| Crystal | Symmetry | Case | Theory | Remark | Result |
|---|---|---|---|---|---|
| Cu2Sb-type manganese aluminum germanide(001) surface | P4/nmm, tetragonal | film 17.5 angstroms in thickness | DFT-PBEsol | - | density of states within about 0.2 eV of the Fermi level 0.514 states/eV per atom; largest spin moment on one atom 1.992 μB |
| body-centered cubic tantalum metal(110) surface | - | film 18.5 angstroms in thickness | rVV10 | - | density of states within about 0.2 eV of the Fermi level 1.261 states/eV per atom |
| FeNiB$_{2}$(010) surface | P2$_{1}$/m, monoclinic | film 9.0 angstroms in thickness | DFT-PBE | doubtful | density of states within about 0.2 eV of the Fermi level 0.476 states/eV per atom |
| Ni$_{2}$MnFe | P4/mmm, tetragonal | - | DFT (LDA) | - | density of states within about 0.2 eV of the Fermi level 0.959 states/eV per atom; mean Fermi velocity 2.901 10⁵ m/s; spin polarisation near the Fermi level -27.93 %; largest spin moment on one atom 3.196 μB |
| Ru2Rh | C2/m | - | DFT (r2SCAN) | - | density of states within about 0.2 eV of the Fermi level 0.938 states/eV per atom |
| MoAlB MAB phase(001) surface | - | film 7.7 angstroms in thickness | DFT-PBEsol | - | density of states within about 0.2 eV of the Fermi level 0.499 states/eV per atom |
| VMnSi$_{4}$(100) surface | C2/m, monoclinic | film 3.8 angstroms in thickness | DFT-PBEsol | - | density of states within about 0.2 eV of the Fermi level 0.958 states/eV per atom; spin polarisation near the Fermi level 30.57 %; largest spin moment on one atom 0.834 μB |
| molybdenum diphosphide(100) surface | C2/m, monoclinic | film 11.1 angstroms in thickness | DFT-PBEsol | - | density of states within about 0.2 eV of the Fermi level 0.371 states/eV per atom |
| 2H-tantalum(IV) sulfide | P6$_{3}$/mmc, hexagonal | two-dimensional structure, layer count 2 | MS2 | - | density of states within about 0.2 eV of the Fermi level 0.738 states/eV per atom |
| Ta$_{2}$W$_{2}$Mo(010) surface | Cm, monoclinic | film 9.0 angstroms in thickness | r2SCAN+rVV10 | - | density of states within about 0.2 eV of the Fermi level 0.728 states/eV per atom |
| HfPtGe$_{2}$(010) surface | Pmn2$_{1}$, orthorhombic | film 11.7 angstroms in thickness | DFT-PBEsol | - | density of states within about 0.2 eV of the Fermi level 0.558 states/eV per atom |
| WSiC2 | P3m1 | (11-20) surface, 7.7 Å film | DFT-PBE | - | density of states within about 0.2 eV of the Fermi level 0.351 states/eV per atom |
| SrCu2Ga | R-3m | (11-20) surface, 8.4 Å film | DFT-PBEsol | - | density of states within about 0.2 eV of the Fermi level 0.675 states/eV per atom |
| C40 tantalum digermanide(0001) surface | - | film 4.5 angstroms in thickness | DFT-PBE | - | density of states within about 0.2 eV of the Fermi level 0.543 states/eV per atom |
| ZrTi$_{2}$N$_{3}$(10-10) surface | P-3m1, trigonal | film 8.0 angstroms in thickness | DFT-PBE | - | density of states within about 0.2 eV of the Fermi level 0.539 states/eV per atom |
| RuIr$_{6}$(100) surface | C2/m, monoclinic | film 12.7 angstroms in thickness | DFT-PBEsol | - | density of states within about 0.2 eV of the Fermi level 1.154 states/eV per atom |
| IrPt | - | (010)-oriented film, thickness ~8 Å, Ni replacing the outermost Ir atoms | LDA (VWN) | - | density of states within about 0.2 eV of the Fermi level 1.458 states/eV per atom; largest spin moment on one atom 0.000 μB |
| LaNi$_{2}$P$_{2}$(100) surface | I4/mmm, tetragonal | film 5.9 angstroms in thickness | DFT (r2SCAN) | - | density of states within about 0.2 eV of the Fermi level 0.799 states/eV per atom |
| TiCuSb(10-10) surface | P6$_{3}$/mmc, hexagonal | film 7.8 angstroms in thickness | DFT-PBE | - | density of states within about 0.2 eV of the Fermi level 0.911 states/eV per atom |
| B2 RuTi | Pm-3m | (110) surface, 13.1 Å film | r2SCAN+rVV10 | - | density of states within about 0.2 eV of the Fermi level 0.577 states/eV per atom |
| HfTa$_{3}$ | Cmmm, orthorhombic | - | DFT-PBE | - | density of states within about 0.2 eV of the Fermi level 1.475 states/eV per atom |
| Pt$_{2}$AgCu$_{3}$(010) surface | Amm2, orthorhombic | film 7.4 angstroms in thickness | DFT-PBEsol | doubtful | density of states within about 0.2 eV of the Fermi level 0.396 states/eV per atom |
| NaCl-type indium(III) phosphide(001) surface | - | film 16.4 angstroms in thickness | RPBE | - | density of states within about 0.2 eV of the Fermi level 0.564 states/eV per atom |
| D019 WCo3 | P63/mmc | (0001) surface, 8.2 Å film | DFT-PBE | - | density of states within about 0.2 eV of the Fermi level 0.942 states/eV per atom; spin polarisation near the Fermi level -48.81 %; largest spin moment on one atom 0.675 μB |
| Zr$_{2}$CSn MAX phase | P6$_{3}$/mmc, hexagonal | - | DFT (LDA) | - | density of states within about 0.2 eV of the Fermi level 0.393 states/eV per atom |
| manganese bismuthide(10-10) surface | P6$_{3}$/mmc, hexagonal | film 3.7 angstroms in thickness | DFT-PBEsol | - | density of states within about 0.2 eV of the Fermi level 0.496 states/eV per atom; spin polarisation near the Fermi level -42.58 %; largest spin moment on one atom 3.516 μB |
| TiPtSe$_{2}$Te$_{2}$ | Cm, monoclinic | - | DFT (LDA) | - | density of states within about 0.2 eV of the Fermi level 0.246 states/eV per atom |
| MnGaSn(100) surface | P4/nmm, tetragonal | film 6.1 angstroms in thickness | DFT (LDA) | - | density of states within about 0.2 eV of the Fermi level 0.775 states/eV per atom; spin polarisation near the Fermi level -23.20 %; largest spin moment on one atom 2.380 μB |
| disilver fluoride(10-10) surface | P-3m1, trigonal | film 10.0 angstroms in thickness | DFT-PBE | - | density of states within about 0.2 eV of the Fermi level 0.101 states/eV per atom |
| Li2MgTl | Fm-3m | (110) surface, 9.4 Å film | PW91 | - | density of states within about 0.2 eV of the Fermi level 0.405 states/eV per atom |
| scandium monosulphide | - | (110)-oriented film, ≈9-Å-thick layer | rVV10 | - | density of states within about 0.2 eV of the Fermi level 0.758 states/eV per atom |
| TiMoN$_{2}$(11-20) surface | P-6m2, hexagonal | film 8.6 angstroms in thickness | DFT (LDA) | - | density of states within about 0.2 eV of the Fermi level 0.671 states/eV per atom |